an isolated pair of neutral Br and Ag atoms, lowest electronic state found, relative to the separate atoms / scalar-relativistic PBE0 (remark: not checked against measurements) / interaction energy (0.3 Å apart): 9959.4 eV / interaction energy (0.35 Å apart): 6714.3 eV / interaction energy (0.4 Å apart): 4758.3 eV / interaction energy (0.45 Å apart): 3366.1 eV / interaction energy (0.5 Å apart): 2405.0 eV / interaction energy (0.6 Å apart): 1333.4 eV
*AlH3I → *AlH2I + *H over Cu(111) / harmonic transition-state theory on rev-vdW-DF2 (remark: this method missed its lab check on barriers; a bond is so stretched that an adsorbate may be little more than its pieces; the path may not begin at the reactant's pose; the saddle is mainly another motion than the bond's breaking) / log10 of the forward rate constant in s⁻¹ (200 °C): 12.2 / log10 of the forward rate constant in s⁻¹ (300 °C): 12.2 / log10 of the forward rate constant in s⁻¹ (400 °C): 12.3
single Hf-for-Al substitution in the uppermost atomic plane of Al(111) / BEEF-vdW on rescaled rev-vdW-DF2 geometries (remark: the same calculation in rev-vdW-DF2 missed its lab check on pure metals) / substitution energy (Hf taken from solid Hf, Al returned to solid Al): -0.53 eV / segregation energy (from the like site 4.7 Å deep, negative if this site is favored): 0.56 eV
the gas-phase dissociative electron attachment e⁻ + InF2(NH2) → InF2 + NH2⁻ / r2SCAN-D4//ωB97X-D3(BJ) (remark: not checked against measurements) / thermochemical threshold energy at 0 K: 2.11 eV
gas-phase dissociation Si(NMe2)3(NEtMe) → Si(NMe2)2(NEtMe) + NMe2 / B2GP-PLYP-D3(BJ)//ωB97X-D3(BJ) (remark: not checked against measurements) / bond dissociation energy at 0 K: 4.22 eV
antipolar orthorhombic Pbca ZrO2 with a magnesium cation fraction of 3.12% and a compensating oxygen-vacancy concentration of 1.56% of O sites, coherent with the (001) plane of the polar phase at -1% biaxial strain, in its own most stable orientation, one SQS supercell (Zr31MgO63) / r2SCAN+rVV10 / mean Bader charge of Mg: 1.77 e / mean Bader charge of Zr: 2.69 e / mean Bader charge of O: -1.35 e
gas-phase reaction Te(OEt)2 → Te(OEt) + OEt / a collision-limit estimate on CCSD(T)//PBE0-D3(BJ) (remark: not checked against measurements) / log10 of an upper bound on the high-pressure rate constant in s⁻¹ (200 °C): -6.4 / log10 of an upper bound on the high-pressure rate constant in s⁻¹ (300 °C): -1.7 / log10 of an upper bound on the high-pressure rate constant in s⁻¹ (400 °C): 1.6
amorphous gallium-zinc oxide (1:5 Ga:Zn), O atom (neighbours Zn at 1.82 Å (which has 3 O), Zn at 1.94 Å (4 O), Zn at 1.94 Å (4 O); 3.07 Å from the defect) at an O vacancy holding one H (charge 0; as H on metal; the missing O was bonded to 1 Ga and 3 Zn; nearest metals Ga at 1.7 Å, Zn at 2.1 Å, Zn at 2.1 Å, Zn at 2.5 Å and Ga at 3.2 Å) / HSE06 on r2SCAN geometries (remark: a learned potential made the glass; this form is never the stable one in HSE06) / net s spin on the atom (in its PAW sphere): 0.004 electrons / net p spin on the atom (in its PAW sphere): 0.045 electrons
InGaZnO4 with an amorphous structure, O atom (bonded to 2 In and 2 Zn at 1.92 to 2.17 Å), melt-quench model no. 4, without defects / HSE06 on r2SCAN geometries (remark: such values missed their lab check; a learned potential made the glass) / quadrupole coupling C_Q of ¹⁷O: 0.86 MHz
intermediate in the aqueous oxidation of the Si-Si bond of SiH3-SiH3 (a cluster model of silicon) by H2O2, 3 further explicit waters, etchant at 1 mol/L, multistep oxidation; at this point: adduct / B3LYP-D4/C-PCM / Si-Si distance (bond to the leaving group): 2.347 Å / Si-O distance (new bond): 2.096 Å / angle between the new bond and the bond to the leaving group: 90 degrees
dissociative electron capture by gaseous AsH2(NH2) to give AsH(NH2)⁻ and atomic hydrogen / ωB97M-V//ωB97X-D3(BJ) (remark: not checked against measurements) / thermochemical threshold energy at 0 K: 2.09 eV
post-reaction complex for the gas-phase silyl transfer Co(CH2CHCH2)(CO)3 + SiH2Cl2 → Co(SiHCl2)(CO)3 + CH3CHCH2, total electron spin 0 / r2SCAN-D4//ωB97X-D3(BJ) (remark: not checked against measurements) / enthalpy at 298 K relative to the separated reactants: -81.8 kJ/mol